DFT results

| crystal | symmetry | functional | V/N [A^3/atom] |
|---|---|---|---|
| orthorhombic Pt3CuAl | No. 63 | DFT (r2SCAN) | 14.1 |
| UO2(H2PO2)2·H2O | P21/c | r2SCAN+rVV10 | 11.7 |
| Ca2Rh3IrGe4 | P-4m2 | DFT (r2SCAN) | 17.9 |
| tetragonal ZrIrPd2 | No. 123 | DFT (r2SCAN) | 15.8 |
| monoclinic TaV2Te6 | No. 12 | r2SCAN+rVV10 | 26.3 |
| orthorhombic CsTlHg2Se4 | No. 23 | r2SCAN+rVV10 | 33.4 |
| orthorhombic ordered Hf0.5Ti0.5Si2 | No. 38 | DFT (r2SCAN) | 15.2 |
| YRh2P | Cmcm | DFT (r2SCAN) | 17.0 |
| triclinic Rb4Tl2S5 | No. 2 | r2SCAN+rVV10 | 31.8 |
| TlIn4I5 | R-3m | r2SCAN+rVV10 | 41.0 |
| Fe3Zn | P2/m | DFT (r2SCAN) | 12.1 |
| monoclinic NiIrCu2 | No. 12 | DFT (r2SCAN) | 12.0 |
| hexagonal HgTiI3 | No. 188 | r2SCAN+U+rVV10 | 42.0 |
| hexagonal Mn4ZnAlC2 | No. 187 | DFT (r2SCAN) | 11.4 |
| monoclinic Fr3UF7 | No. 8 | r2SCAN+U | 25.1 |
| EuPd2In7 | I4/mmm | DFT (r2SCAN) | 23.4 |